{"compound": "A15 Cr3Ge", "system": "Pb_{Cr}, substituted fraction x = 1/24", "method": "DFT-PBEsol", "substitution energy [eV]": 5.26}
{"compound": "Cs2MgI4", "space_group": "#139", "method": "DFT-HSE06", "ΔH_f [eV/atom]": -1.56}
{"compound": "CsBi2Br7", "space_group": "P-1", "system": "neutral Br interstitial, 40-atom cell, from the pure elements", "method": "DFT-HSE06", "E_f [eV]": 0.97}
{"compound": "CeTi2O6", "space_group": "P-31m", "method": "DFT-PBEsol", "elastic stiffness c13 [GPa]": 127.0, "elastic stiffness c33 [GPa]": 212.3, "elastic stiffness c44 [GPa]": 51.96, "Poisson's ratio ν_H in the Hill approximation": 0.350, "polycrystalline longitudinal elastic wave velocity v_l [km s⁻¹]": 7.080, "S-wave velocity of the polycrystalline material [km s⁻¹]": 3.397}